Computed values

Q: What does DFT (r2SCAN) give for Zr₄Fe₆CoAl (space group P-3m1)?
A: The formation energy is -0.26 eV per atom.

Q: What does DFT (r2SCAN) give for CaAl₃ (space group Cmcm) (nonmagnetic calculation)?
A: The formation energy is -0.24 eV per atom.

Task: estimate the r2SCAN+rVV10 result for ordered Mg₁.₅Zn₀.₅NF (space group Imm2).
Answer: formation energy -1.83 eV per atom

Q: What does hybrid DFT (HSE06) give for ZrGe₂ (space group P6₂22)?
A: The formation energy is -0.56 eV per atom.

In the lab, As2Se3 (rhomb) shows a formation enthalpy of -102.5 kJ/mol, or -0.2125 eV/atom (298 K).
Task: estimate the r2SCAN+D4 result for As2Se3 (space group Cc).
Answer: formation energy -0.11 eV per atom

Q: What does hybrid DFT (HSE06) give for La₄W₅ReO₂₄ (space group P1) (nonmagnetic calculation)?
A: The formation energy is -2.59 eV per atom.

Q: What does DFT (r2SCAN) give for Au₂Ta₄N₃ (space group P6₃/mmc)?
A: The formation energy is -0.89 eV per atom.

Task: estimate the r2SCAN+rVV10 result for InRh₁₂Sb₁₀Se₁₃ (space group P3).
Answer: formation energy -0.61 eV per atom

Task: estimate the vdW-DF3-opt2 result for Si31P2Se32S31 (space group P1).
Answer: formation energy -0.48 eV per atom

Task: estimate the DFT (r2SCAN) result for HgZn₂ (space group P-3m1).
Answer: formation energy 0.14 eV per atom

Task: estimate the r2SCAN+rVV10 result for Pd₃₃Se₄ (space group R3).
Answer: formation energy -0.03 eV per atom

Task: estimate the HSE06+D3 result for KSnP (space group R3m).
Answer: formation energy -0.41 eV per atom

Task: estimate the DFT (r2SCAN) result for PrPd3Be2 (space group C2/m).
Answer: formation energy -0.57 eV per atom

Q: What does optB86b-vdW give for AuSb₁₆F₄₇ (space group Cm)?
A: The formation energy is -2.32 eV per atom.

Q: What does r2SCAN+rVV10 give for Cs2RbBi2Ta3O12 (space group P21/m)?
A: The formation energy is -2.44 eV per atom.

Q: What does DFT (r2SCAN) give for Ca₇In₂O₁₀ (space group P-1)?
A: The formation energy is -2.84 eV per atom.

Q: What does r2SCAN+rVV10 give for NH₄Mo₆S₁₂·3NH₃ (space group Pm)?
A: The formation energy is -0.67 eV per atom.

As measured, CuCl2 (C2/m) has a formation enthalpy of -220.1 kJ/mol (298 K).
Q: What does r2SCAN+rVV10 give for CuCl₂ (space group Pnnm)?
A: The formation energy is -0.80 eV per atom.

Q: What does DFT (r2SCAN) give for Ba13Bi11O36 (space group P-1)?
A: The formation energy is -2.03 eV per atom.

Q: What does DFT (r2SCAN) give for Zr₃SiB₅ (space group P-3m1)?
A: The formation energy is -0.89 eV per atom.

Task: estimate the r2SCAN+U result for Y2Mg2O5 (space group Pnnm).
Answer: formation energy -3.45 eV per atom

Q: What does r2SCAN+rVV10 give for Mg (space group Fd-3m)?
A: The formation energy is 0.08 eV per atom.

Experimentally, Na2Si2O5 (P21/c) has a formation enthalpy of -2473.6 kJ/mol, or -2.8486 eV/atom (monoclinic, 298 K).
Q: What does DFT (r2SCAN) give for Na₂Si₂O₅ (space group P2₁/c)?
A: The formation energy is -2.73 eV per atom.

Task: estimate the hybrid DFT (HSE06) result for SrGa2O4 (space group P21/c).
Answer: formation energy -2.33 eV per atom

Task: estimate the r2SCAN+rVV10 result for CsTaSb₂ (space group I4/mcm).
Answer: formation energy 0.06 eV per atom

Q: What does DFT (r2SCAN) give for AgZnTe₂ (space group I-42d)?
A: The formation energy is -0.23 eV per atom.

Task: estimate the DFT (r2SCAN) result for NaCeGe₂N₄ (space group I-4).
Answer: formation energy -0.66 eV per atom

Q: What does r2SCAN+rVV10 give for CsHf2Ti4GaSi9Te2 (space group P-4m2)?
A: The formation energy is -0.67 eV per atom.

Task: estimate the DFT (r2SCAN) result for M-NdTaO₄.
Answer: formation energy -3.50 eV per atom

Q: What does DFT (r2SCAN) give for LiTa₂N₃ (space group Pmmn)?
A: The formation energy is -1.35 eV per atom.

Task: estimate the r2SCAN+rVV10 result for ScInSe2 (space group P63/mmc).
Answer: formation energy -1.37 eV per atom

Experimentally, Li2O2 (P63/mmc) has a formation enthalpy of -151.9 kcal/mol (298 K).
Task: estimate the DFT (r2SCAN) result for hexagonal Li₂O₂ (space group P6₃/mmc).
Answer: formation energy -1.53 eV per atom